First-principles data

A Ga atom (bonded to 4 O; 3.12 Å from the defect) at interstitial H (charge -1; as H on metal; nearest metals In at 1.9 Å, Ga at 2.0 Å, Zn at 2.6 Å, Ga at 3.1 Å and Zn at 3.4 Å) in non-crystalline InGaZnO4 was studied in LAK on r²SCAN geometries (remark: such values missed their lab check; a learned potential made the glass; usually not the lowest form at this charge), where its nuclear quadrupole coupling constant C_Q of ⁷¹Ga equals 22.5 MHz.

Within LAK on r²SCAN geometries, a Ga atom (with a share of the trapped electrons; neighbours O at 1.91, 1.94, 2.10 and 2.25 Å; nearest metal Ga at 2.96 Å; 1.5 Å from the defect) at an O vacancy (charge 0; the missing O was bonded to 3 Ga; nearest metals Ga at 1.5 Å, Ga at 1.7 Å, Ga at 2.3 Å, Ga at 3.1 Å and Zn at 3.1 Å) in amorphous indium gallium zinc oxide with an atomic ratio of In:Ga:Zn = 1:4:1 (remark: such values missed their lab check; a learned potential made the glass) is found to have a nuclear quadrupole coupling constant C_Q of ⁷¹Ga of -23.8 MHz and an asymmetry η_Q of the quadrupole coupling tensor of 0.37.

Within HSE06 on r²SCAN geometries, a Ga atom (bonded to 5 O at 1.82 to 2.12 Å) in amorphous indium gallium zinc oxide with an atomic ratio of In:Ga:Zn = 3:1:1 (pristine structure from quench run 1) (remark: such values missed their lab check; a learned potential made the glass) is found to have a nuclear quadrupole coupling constant C_Q of ⁷¹Ga of 22.3 MHz.

Within LAK on r²SCAN geometries, a Ga atom (bonded to 4 O; to 5 O without the defect; 3.85 Å from the defect) at interstitial H (charge +1; as a hydroxyl; nearest metals Ga at 2.3 Å, Ga at 2.4 Å, Ga at 2.6 Å, Zn at 2.7 Å and In at 2.7 Å) in amorphous indium gallium zinc oxide with an atomic ratio of In:Ga:Zn = 2:2:1 (remark: such values missed their lab check; a learned potential made the glass; the sign means little, as η is near 1) is found to have a nuclear quadrupole coupling constant C_Q of ⁷¹Ga of 14.6 MHz.

Within DFT-r2SCAN, a Ga atom (neighbours O at 1.83, 1.89 and 1.92 Å; H at 1.60 Å; nearest metal Zn at 2.81 Å; 1.6 Å from the defect) at an O vacancy holding two H (charge 0; as two H on metals; the missing O was bonded to 1 Ga and 3 Zn; nearest metals Ga at 1.8 Å, Zn at 2.0 Å, Zn at 2.2 Å, Zn at 2.2 Å and Ga at 3.0 Å) in amorphous In-Ga-Zn oxide (In:Ga:Zn = 1:3:2) (remark: such values missed their lab check; a learned potential made the glass) is found to have a nuclear quadrupole coupling constant C_Q of ⁷¹Ga of -17.8 MHz and an asymmetry η_Q of the quadrupole coupling tensor of 0.60.

Within DFT-r2SCAN, a Ga atom (bonded to 5 O; 3.90 Å from the defect) at interstitial H (charge -1; as a hydroxyl; nearest metals Ga at 2.3 Å, Ga at 2.5 Å, Ga at 2.6 Å, Ga at 2.9 Å and Ga at 3.2 Å) in non-crystalline Ga2O3 (remark: such values missed their lab check; a learned potential made the glass; metals trap two of the electrons, and in HSE06 such forms are almost never as stable as charge +1; includes a lasting rearrangement of the glass) is found to have a nuclear quadrupole coupling constant C_Q of ⁷¹Ga of -13.6 MHz and an asymmetry η_Q of the quadrupole coupling tensor of 0.70.